DFT results

TASK predicts that a Si dangling bond with back-bonds to two Si and one Ge near the interface between SiO2 and Si0.5Ge0.5(001) pseudomorphic to Si (0.8 Å into the Si0.5Ge0.5 from interface 2) (remark: one site in one model; one charge is only metastable; the same calculation in HSE06 failed its lab check on Si and SiC) has a transition level above valence band of Si0.5Ge0.5 (+1/0) of -0.66 eV.
TASK predicts that a Si vacancy near the interface of pseudomorphic Si0.5Ge0.5 on Si(001) (2.0 Å into the Si from interface 1, at a site bonded to 4 Si) (remark: one site in one model; one charge is only metastable; a nearby site is lower; a lower state of another sort isn't counted; the same calculation in HSE06 missed its lab check) has a transition level above valence band of Si0.5Ge0.5 (+2/+1) of -0.52 eV and a transition level above valence band of Si0.5Ge0.5 (+1/0) of -0.44 eV.